With DD-PBE0 on HSE06 geometries, we obtain for a complex of an aluminum atom occupying a hafnium lattice site and a tantalum atom occupying a hafnium lattice site in monoclinic hafnium oxide (charge -1, spin 1/2, about C1 symmetry, nucleus: Hf with 7 O at 2.05 to 2.29 Å, 3.24 Å from the atom with the most spin) (remark: hardly checked against measurements for such a metal; the isotropic part lacks core polarization) an isotropic ¹⁷⁷Hf hyperfine coupling a of -8.69 MHz and an axial ¹⁷⁷Hf hyperfine coupling b (A∥ = a + 2b) of 0.97 MHz.